Calculated properties

## WPd2Pt (I4/mmm), +3% biaxial strain in the (001) plane
r²SCAN results
lattice parameter a: 3.954 angstrom
lattice parameter c: 7.865 angstrom
mass per unit volume: 15.98 g/cm3
mean NN distance: 2.788 angstrom
shortest center-to-vertex distance in the Pt coordination polyhedron: 2.788 angstrom
longest Pt–neighbour distance in the first coordination sphere: 2.796 angstrom

## KLiSn4Cl10 (I422)
MACE-MPA-0 (machine-learned potential) results
average volume per atom: 29.0 Å^3/atom

## HfIrSn (Pnma)
GGA-PBEsol results
density of states within about 0.4 eV of the Fermi energy: 0.471 states/eV per atom
energy per atom referenced to the P6̄2m structure: 171.3 meV atom⁻¹

## WC-type molybdenum monocarbide
HSE results
density of states within about 0.2 eV of the Fermi energy: 0.153 states/eV per atom
⟨v_F⟩: 6.433 10⁵ m/s

## monoclinic C₄H₂N₂S₄ (No. 14), pressure: 4.5 GPa
r²SCAN+rVV10 results
density of states within about 0.4 eV of the Fermi energy: 0.167 states/eV per atom

## tetragonal C₄H₁₂Cl₂CoN₂₀ (No. 104)
PET-OMat-S (machine-learned potential) results
remark: without LO-TO splitting
ω_max(Γ): 3511 1/cm

## triclinic Se1 Sn1 Te1 (No. 1)
DFT-LDA results
calculated minimum direct band gap: 0.384 eV

## orthorhombic Hg2 S2 Se3 Zn3 (No. 44)
WC results
remark: doubtful: the gap is so narrow that the bands may be inverted
hole effective mass (harmonic mean over directions): 0.111 mₑ

## tetragonal Ca1 Pt3 Sc2 (No. 123)
GGA-PBEsol results
E_f: -1.10 eV/atom

## orthorhombic As3 Fe2 Ti2 Zr2 (No. 46)
HSE results
remark: doubtful: it includes the strain energy of another functional's geometry
E_f: -0.51 eV/atom

## SiC (P3m1), -1% uniaxial strain along [1-100]
HSE results
mean transverse strain ε_trans: 0.148 %

## rhombohedral Hg1 Mn1 Zn3 Zr1 (No. 160), uniaxial strain ∥ [0001]: +0.8%
HSE12s results
magnetic moment per atom: 0.58 μB per atom

## tetragonal Pd1 Sc2 Zr1 (No. 123), +1% (001) biaxial strain
r²SCAN results
remark: doubtful: the average over energy may be far from the value at the Fermi level itself, and can even change the other way
density of states within about 0.2 eV of the Fermi energy: 1.062 states/eV per atom

## hexagonal Hf1 Mo4 N2 Si1 (No. 187)
r²SCAN results
average volume per atom: 13.7 Å^3/atom

## monoclinic Co1 F4 Ge1 (No. 15), pressure: 3 GPa
r²SCAN results
average volume per atom: 12.4 Å^3/atom

## monoclinic C₁₀H₁₀Fe (No. 14), pressure: 1 GPa
r²SCAN+D3(BJ) results
calculated E_gap: 3.06 eV

## alpha-molybdenum ditelluride, [11̄00], [0001] shear strain component = +4.5%
r²SCAN+rVV10 results
mean NN distance: 2.717 angstrom
shortest center-to-vertex distance in the Mo coordination polyhedron: 2.716 angstrom
longest Mo–neighbour distance in the first coordination sphere: 2.725 angstrom

## tetragonal Cr1 V7 (No. 139)
r²SCAN results
B_0: 201 GPa

## rhombohedral Ta1 Ti3 V6 W2 (No. 166), R3̄m configuration, 38% heteroatomic pairs
GGA-PBEsol results
average volume per atom: 15.0 Å^3/atom

## rhombohedral Cu1 Lu1 O2 (No. 166)
GGA-PBEsol results
lowest zone-center optical phonon frequency (negative if imaginary): 107.2 1/cm

## stannite CZGS, +3% uniaxial deformation along [001], cell otherwise fixed
GGA-PBEsol results
remark: doubtful: the gap is so narrow that the bands may be inverted
electron band mass: 0.08 mₑ

## tetragonal Co1 Y3 Zn2 (No. 123), pressure: 2 GPa
GGA-PBEsol results
magnetic moment per atom: 0.06 μB per atom

## tetragonal Al3 Cr4 Nb1 (No. 123)
HSE results
average volume per atom: 14.8 Å^3/atom

## rhombohedral SnSe₂ (tin(IV) selenide) (No. 166), +3% uniaxial deformation along [112̄0], cell otherwise fixed
vdW-DF-cx results
density of states within about 0.2 eV of the Fermi energy: 0.125 states/eV per atom
E_strained − E_unstrained: 7.008 meV atom⁻¹
uniaxial tensile stress (negative in compression): 2.606 GPa

## ZrNi4Sb (F-43m), +2.4% biaxial strain in the (001) plane, other dimensions held
PET-OMat-S (machine-learned potential) results
E_strained − E_unstrained: 15.54 meV atom⁻¹
half-trace of the in-plane stress tensor (compression negative): 7.072 GPa

## tetragonal Fe1 Pd5 Sb1 (No. 123), uniaxial strain ∥ [110]: -0.75%
GGA-PBEsol results
average volume per atom: 16.0 Å^3/atom

## rhombohedral Pd6 Se1 (No. 166)
PET-OMat-S (machine-learned potential) results
average volume per atom: 15.7 Å^3/atom

## cubic Rh1 Sn2 (No. 225)
vdW-DF-C09 results
B_0: 108 GPa

## orthorhombic Fe1 In2 (No. 70)
HSE results
remark: not the ground state
magnetic moment per atom: 0.92 μB per atom

## tetragonal Al1 In1 P1 Sb1 (No. 115)
r²SCAN results
elastic constant C13: 46.17 GPa
elastic constant C33: 91.77 GPa
elastic constant C44: 40.05 GPa
ν_H: 0.275
Vickers hardness predicted by an empirical model: 4.936 GPa
longitudinal acoustic velocity (polycrystalline average): 4.845 km s⁻¹

## ScHfN (P-6m2), at 7.5 GPa
OFR2 results
calculated E_gap: 0.00 eV

## triclinic C₄H₆N₄O₃S₂ (No. 2), pressure: 1 GPa
HISS results
calculated minimum direct band gap: 5.009 eV